Calculated properties

clean Si(001)-2×1, band of the symmetric Si-H stretch of SiH2 bonded to Si (one mode per cell) at the reacting site after the step Si2H6(g) → Si2H5* + H* (at the two atoms of one dimer (bare Si and bare Si)), 2.4 nm² cell by DFT (PBEsol) (remark: the product may have lower forms) -> harmonic wavenumber 2081 cm-1
a-InGaO (In:Ga = 1:1), O atom (bonded to 1 In and 2 Ga; 2.79 Å from the defect) at an O vacancy holding two H (charge +2; as one H on metal and a hydroxyl; the missing O was bonded to 1 In and 2 Ga; nearest metals Ga at 1.8 Å, Ga at 1.9 Å, In at 2.4 Å, Ga at 3.4 Å and In at 3.8 Å) by r2SCAN meta-GGA (remark: such values missed their lab check; a learned potential made the glass) -> quadrupole coupling C_Q of ¹⁷O 4.91 MHz, field-gradient asymmetry η 0.75
a-InGaO (In:Ga = 1:5), Ga atom (bonded to 5 O at 1.89 to 2.10 Å), sample 1, generated by quenching, no defect introduced by r2SCAN meta-GGA (remark: such values missed their lab check; a learned potential made the glass) -> quadrupole coupling C_Q of ⁷¹Ga 11.2 MHz, field-gradient asymmetry η 0.84
underdense amorphous InGaZnO4 of density 5.24 g/cm³, Ga atom (neighbours O at 1.84, 1.89, 1.97 and 2.15 Å; H at 1.65 Å; nearest metal In at 3.03 Å; 1.65 Å from the defect) at an O vacancy holding one H (charge -1; as H on metal; the missing O was bonded to 1 In, 1 Ga and 1 Zn; nearest metals Ga at 1.7 Å, Zn at 1.9 Å, Zn at 2.9 Å, In at 3.2 Å and In at 3.6 Å) by LAK on r²SCAN geometries (remark: such values missed their lab check; a learned potential made the glass; it may ionize in a larger cell; metals trap two of the electrons, and in HSE06 such forms are almost never as stable as charge +1; the sign means little, as η is near 1) -> quadrupole coupling C_Q of ⁷¹Ga -11.9 MHz, field-gradient asymmetry η 0.90